formula & symmetry & system & functional & result \\
\hline
Ir2NiCu & I4/mmm & - & MACE-MPA-0 (machine-learned potential) & Hill-averaged shear modulus GH 96.58 GPa; VRH-averaged elastic modulus E 257.1 GPa; elastic constant C11 360.2 GPa; elastic constant C12 215.5 GPa; elastic constant C13 215.3 GPa; elastic constant C33 288.1 GPa \\
PZT 50/50 (Pb2ZrTiO6) & P4mm & - & DFT-PBE & orientationally averaged effective hole mass (harmonic average) 0.534 m_0 \\
GeSi2 & P3m1 & - & DFT-r2SCAN & volume per atom 20.9 Å3/atom \\
As2MnNb & P-3m1 & under biaxial strain of +2% in the (0001) plane, other dimensions fixed & PW91 & density of states within about 0.2 eV of the Fermi energy 0.726 states/eV per atom; average Fermi velocity 2.977 10⁵ m/s; spin polarization ratio near the Fermi energy -28.07 %; maximum site-projected spin moment 2.460 Bohr magnetons \\
NbSi4Ti3 & Pmmm & biaxially strained by +1.2% in the (001) plane & DFT-PBEsol & volume per atom 14.7 Å3/atom \\
HfSeTe & P-6m2 & - & DFT-r2SCAN & theoretical VBM–CBM gap 0.00 eV \\
S2Se4Sn3 & P3m1 & uniaxial [1-100] strain of +0.75% & r2SCAN+D3(BJ) & average lateral strain -0.197 % \\
ordered Ga0.5Al0.5As & Cc & - & DFT-PBEsol & theoretical VBM–CBM gap 0.95 eV \\